Simulation summary

Within r²SCAN and r²SCAN+rVV10, orthorhombic Sc2TeSe2 (space group Immm) is found to have an ε_s of 20.7. monoclinic MoZr2Ba3O9 (space group C2/m) was studied in r²SCAN+U, where its gravimetric heat capacity at constant volume (298 K) equals 0.371 J/(g K). Within r2SCAN, rhombohedral Cu4SrAs2 (space group R-3m) is found to have a linear strain along a (%) per 1% increase in volume of 0.28 and a percentage lattice strain Δc/c at 1% volume dilatation of 0.44. Within HSE06 + spin-orbit coupling, holes in Na2CO3 (space group C2/m) is found to have a thermoelectric power at 300 K and a carrier density of 1e+18 cm⁻³ of 688 μV/K, a thermoelectric power at 300 K and a carrier density of 1e+19 cm⁻³ of 490 μV/K, a thermoelectric power at 300 K and a carrier density of 1e+20 cm⁻³ of 294 μV/K and a thermoelectric power at 300 K and a carrier density of 1e+21 cm⁻³ of 119 μV/K.